Calculated properties

tetragonal GaAl2P2Sb [I-4m2, no. 119]
functional: PBEsol
electron effective mass m*: 0.36 m_0

zinc-blende InP [F-43m], +2% biaxial strain in the (111) plane
functional: LDA
remark: doubtful: the gap is so narrow that the bands may be inverted
electron effective mass m*: 0.03 m_0
lab value: unstrained InP (F-43m): electron mass = 0.075 m_e (300 K)

caesium silver antimony chloride double perovskite, under biaxial strain of +3.6% in the (111) plane, other dimensions fixed
functional: GLLB-SC
electron effective mass m*: 0.36 m_0

TiSiC2 [P3m1], +1% uniaxial strain along [0001]
functional: PBEsol
remark: doubtful
electron effective mass m*: 0.27 m_0

rhombohedral indium aluminum nitride (InAlN2) [R3m, no. 160], ε_biax = +1.5% in the (0001) plane
functional: r2SCAN+rVV10
electron effective mass m*: 0.15 m_0

rhombohedral ZrSiC2 [R3m, no. 160], +2.25% [0001] uniaxial strain
functional: PBE
electron effective mass m*: 0.49 m_0

cubic magnesium monoxide [Fm-3m, no. 225], -0.8% [001] uniaxial strain
functional: PBE+D3
electron effective mass m*: 0.35 m_0

tetragonal magnesium zinc oxide (MgZnO2) [P4/mmm, no. 123], under +3% shear between [001] and [100]
functional: PBEsol
electron effective mass m*: 0.24 m_0

half-Heusler TiNiGe, at 3 GPa
functional: PBEsol
electron effective mass m*: 0.87 m_0

3C-carborundum, ε_biax = -2.4% in the (001) plane
functional: PBEsol+D3(BJ)
electron effective mass m*: 0.28 m_0
lab value: unstrained SiC (zincblende, F-43m): electron mass = 0.31 m_e

rhombohedral CdMgSSe [R3m, no. 160]
functional: PW91
electron effective mass m*: 0.16 m_0

w-BN [P63mc]
functional: GFN1-xTB (tight binding)
remark: doubtful
electron effective mass m*: 1.34 m_0

KTaO3 [Pm-3m], -3.6% biaxial strain in the (001) plane, other dimensions held
functional: r²SCAN
electron effective mass m*: 0.39 m_0
lab value: unstrained KTaO3 (perovskite, Pm-3m): electron mass = 0.8 m_e (density-of-states, Seebeck coefficient)

tetragonal GaAl2BN4 [I-42m, no. 121], under biaxial strain of +1.6% in the (100) plane, other dimensions fixed
functional: LDA
electron effective mass m*: 0.39 m_0

cubic zinc monosulfide [F-43m, no. 216], same cell size and shape as ZnSe
functional: GLLB-SC
electron effective mass m*: 0.18 m_0
lab value: unstrained ZnS (cubic, F-43m): electron mass = 0.34 m_e

KMgH3 [Pm-3m], -2.25% uniaxial strain along [111]
functional: mBJ
electron effective mass m*: 0.46 m_0

BaMg2Bi2 [P-3m1]
functional: LDA
electron effective mass m*: 0.05 m_0

tetragonal mercury aluminum gallium sulfide (HgAlGaS4) [I-4, no. 82]
functional: LDA
electron effective mass m*: 0.20 m_0

rhombohedral Zn2STe [R3m, no. 160], -0.5% [0001] uniaxial strain
functional: PBEsol
remark: doubtful: the gap is so narrow that the bands may be inverted
electron effective mass m*: 0.11 m_0

CaZn2O3 [I4/mmm]
functional: PBEsol
electron effective mass m*: 0.21 m_0

MgGeN2 [R3m]
functional: rSCAN
electron effective mass m*: 0.15 m_0

cubic perovskite rubidium trifluorozincate, same cell size and shape as KZnF3
functional: PBEsol
electron effective mass m*: 0.42 m_0

antifluorite disodium selenide
functional: PBEsol
electron effective mass m*: 0.23 m_0

trigonal cesium gold telluride (CsAu3Te2) [P-3m1, no. 164]
functional: PBEsol
electron effective mass m*: 0.26 m_0

β-trilithium nitride
functional: PBE
electron effective mass m*: 0.34 m_0

cubic scandium(III) bromide [Pm-3m, no. 221]
functional: PBEsol
remark: doubtful
electron effective mass m*: 0.65 m_0

rock-salt NaCl [Fm-3m]
functional: PBEsol
electron effective mass m*: 0.39 m_0

tetragonal indium aluminum nitride (In2AlN3) [I-4m2, no. 119]
functional: PBE
electron effective mass m*: 0.09 m_0

tetragonal TiSi3C4 [P-4m2, no. 115], ε_biax = -1% in the (001) plane
functional: GFN1-xTB (tight binding)
remark: doubtful
electron effective mass m*: 5.03 m_0

perovskite potassium trifluoromagnesate, at 9 GPa
functional: PBE
electron effective mass m*: 0.52 m_0

tetragonal InAl2As2Sb [I-4m2, no. 119], same cell size and shape as GaAl2As2Sb
functional: r²SCAN
electron effective mass m*: 0.35 m_0

zinc-blende gallium monophosphide [F-43m, no. 216]
functional: WC
electron effective mass m*: 0.31 m_0
lab value: electron mass = 0.35 m_e (zincblende, X minimum)